Calculations on tetragonal Hf<sub>5</sub>Te<sub>4</sub> (space group I4/m, No. 87) with rev-vdW-DF2 yield a N(E) within ~0.4 eV of E<sub>F</sub> of 0.585 states/eV per atom.
With LDA (VWN), we obtain for Mg3AlB8 (space group P6/mmm) a N(E) within ~0.4 eV of E<sub>F</sub> of 0.189 states/eV per atom.
Calculations on the neutral S<sub>Cu</sub> defect in orthorhombic CuGaS<sub>3</sub>Zr (space group Cmcm, No. 63) (relative to the pure elements, supercell of 36 atoms) with DFT-r2SCAN yield a formation energy of 1.69 eV.
Calculations on tetragonal In<sub>3</sub>PdTi<sub>2</sub>Zr<sub>10</sub> (space group P4mm, No. 99) (middle one of the dopant pairs) with HSEsol (remark: doubtful: it includes the strain energy of another functional's geometry) yield a binding energy E<sub>b</sub> of the defect pair (negative for attraction) of -0.244 eV.
Calculations on a neutral Ni vacancy in NbFeNiGa (space group I-4m2) (32-atom cell) with DFT-PBEsol yield a N(E) within ~0.4 eV of E<sub>F</sub> of 0.677 states/eV per atom.
With MACE-MPA-0 (machine-learned potential), we obtain for tetragonal BiIn<sub>2</sub>Sb (space group P-4m2, No. 115) an average volume per atom of 37.7 Å³/atom.
Calculations on a (100)-oriented surface of tetragonal AsSTh (space group P4/nmm, No. 129) (t<sub>film</sub> = 6.0 Å) with DFT-r2SCAN yield a nearest-neighbor distance averaged over all atoms of 2.797 angstrom, an extent of the slab's atomic coordinates along the surface normal of 3.985 angstrom and a shortest nearest-neighbor distance of 2.752 angstrom.
Calculations on a neutral H interstitial in Sr8ZnBi5 (space group I-4) (28-atom cell) with DFT-r2SCAN yield a maximum host-atom displacement Δr<sub>max</sub> of 0.189 angstrom.